cubic LiPdIn₂ [No. 225], (3 3 1) slab / r²SCAN+rVV10 / surface energy σ: 0.99 J m⁻²
monoclinic Na₃GaO₃ [No. 14], (1 0 -1) slab / r2SCAN / surface energy σ: 0.67 J m⁻²
HfTaMn4 [P-6m2], (11-20) surface / r2SCAN / surface energy σ: 2.31 J m⁻²
monoclinic Bi₂SeS₂ [No. 11], (1 0 0) slab / r²SCAN+D4 / surface energy σ: 0.21 J m⁻²
La3Ir3O11 [Pn-3], (110) surface / r2SCAN / surface energy σ: 1.34 J m⁻²
orthorhombic ordered InAs₀.₂₅P₀.₇₅ [No. 31], (2 3 0) slab / r²SCAN+rVV10 / surface energy σ: 0.73 J m⁻²
hexagonal Ti₉Mo₆N₁₄ [No. 193], (10-12) slab / r2SCAN / surface energy σ: 2.18 J m⁻²
triclinic Ga₂Al₅IrO₁₂ [No. 2], (2 0 -1) slab / r2SCAN / surface energy σ: 1.22 J m⁻²
cubic ordered BaHf₀.₅Ti₀.₅O₃ [No. 225], (2 1 1) slab / r2SCAN / surface energy σ: 1.26 J m⁻²
Ta14Ni35Pd6Cu [Pm], (001) surface, no spin / r2SCAN / surface energy σ: 1.77 J m⁻²
La₂Zr₂O₇ pyrochlore, (2 1 1) slab / r2SCAN / surface energy σ: 1.74 J m⁻²
MgSnP2 [Pna21], (010) surface / r2SCAN / surface energy σ: 0.71 J m⁻²
orthorhombic ScW₃B₄ [No. 38], (1 1 3) slab / r2SCAN / surface energy σ: 3.06 J m⁻²
Cu7InAl6O14 [P63/m], (10-10) surface / r2SCAN / surface energy σ: 1.22 J m⁻²
monoclinic Mg₃Pt₃Au₂B [No. 12], (2 0 -1) slab / r2SCAN / surface energy σ: 1.07 J m⁻²
tetragonal IrPt₃Si₂ [No. 115], (1 1 3) slab / PBEsol / surface energy σ: 2.15 J m⁻²
tetragonal Cu₂Ge₂WSe₄S₄ [No. 111], (0 0 1) slab / r2SCAN / surface energy σ: 0.05 J m⁻²
monoclinic ZnBe₄Se₄S [No. 4], (1 0 -3) slab / r²SCAN+rVV10 / surface energy σ: 0.64 J m⁻²
Cs2GeCl4 [Fmm2], (311) surface / r²SCAN+rVV10 / surface energy σ: 0.20 J m⁻²
hexagonal Ni₆Ge₂B [No. 189], (11-20) slab, spin-unpolarized / r2SCAN / surface energy σ: 1.94 J m⁻²
cubic Ag₇CrO₁₂ [No. 216], (1 1 1) slab, spin-unpolarized / r2SCAN / surface energy σ: 0.57 J m⁻²
orthorhombic Ba₂PdH₄ [No. 62], (1 1 1) slab / r²SCAN+rVV10 / surface energy σ: 0.61 J m⁻²
Cu4Si4As4SeS3 [R3m], (10-17) surface / r2SCAN (remark: perhaps lowered by a distortion) / surface energy σ: 0.58 J m⁻²
monoclinic HfMo₇ [No. 12], (2 2 -1) slab / r2SCAN / surface energy σ: 2.82 J m⁻²